Calculated properties

Crystal & Symmetry & Case & Method & Remark & 200 K lattice thermal conductivity [W m⁻¹ K⁻¹] & 400 K lattice thermal conductivity [W m⁻¹ K⁻¹] & 600 K lattice thermal conductivity [W m⁻¹ K⁻¹] \\
\hline
AlAs & - & As-site B, neutral defect with 2 unpaired electrons, concentration 1 × 10²⁰ cm⁻³ & PBEsol (partly with r2SCAN force constants) + T-matrix and Boltzmann transport & the same calculation in r2SCAN missed its lab check; leaves out scattering by the defect's spin or reorientation; rough, as its electronic state depends on the k-points; sensitive to a small gap between the defect's levels & 34.1 & 20.8 & 15.3 \\
α-Al2O3 & R-3c, #167 & Fe in an interstitial position, charge state +1, 3 unpaired electrons, free-carrier scattering neglected, defect concentration 1 × 10²⁰ cm⁻³, directionally averaged & PBEsol (partly with r2SCAN force constants) + T-matrix and Boltzmann transport & the same calculation in r2SCAN missed its lab check on dopants that give free carriers; the defect's scattering is probably a little low; leaves out scattering by the defect's spin or reorientation; sensitive to a small gap between the defect's levels & 41.5 & 19.7 & 13.6 \\
4H-SiC & P63mc & interstitial Ta, 4H polytype, charge +3, no free-carrier scattering, 1e20 defects/cm³, averaged over directions & r2SCAN + T-matrix and Boltzmann transport & this method missed its lab check on dopants that give free carriers; the defect's scattering is probably a little low & 139 & 80.3 & 61.3 \\
zinc-blende BP & F-43m, #216 & Ti in an interstitial position, charge state +1, 3 unpaired electrons, free-carrier scattering neglected, defect concentration 1 × 10²⁰ cm⁻³ & r2SCAN + T-matrix and Boltzmann transport & this method missed its lab check on dopants that give free carriers; leaves out scattering by the defect's spin or reorientation & 296 & 140 & 101 \\
ZnTe & - & Zn-site Sb, +1 charge state, 1 × 10²⁰ defects per cm³, excluding phonon scattering by free carriers & PBEsol (partly with r2SCAN force constants) + T-matrix and Boltzmann transport & the same calculation in r2SCAN missed its lab check on dopants that give free carriers; the defect's scattering is probably a little low; from a small supercell, whose images affect the defect strongly & 10.1 & 5.87 & 4.11 \\
cubic BAs & F-43m & S on As's site, neutral, 1 unpaired electron, 1e20 defects/cm³ & r2SCAN + T-matrix and Boltzmann transport & this method missed its lab check; leaves out scattering by the defect's spin or reorientation & 227 & 144 & 116 \\
wurtzite BeO & P63mc & B on O's site, charge -3, no free-carrier scattering, 1e20 defects/cm³, averaged over directions & r2SCAN + T-matrix and Boltzmann transport & this method missed its lab check on dopants that give free carriers; the defect's scattering is probably a little low & 210 & 108 & 79.5 \\
monoclinic HfO2 & P21/c & Cr on Hf's site, charge -1, 3 unpaired electrons, no free-carrier scattering, 1e20 defects/cm³, averaged over directions & r2SCAN + T-matrix and Boltzmann transport & this method missed its lab check on dopants that give free carriers; the defect's scattering is probably a little low; leaves out scattering by the defect's spin or reorientation; the host's anharmonic force constants fit less well than usual & 18.4 & 8.87 & 6.05 \\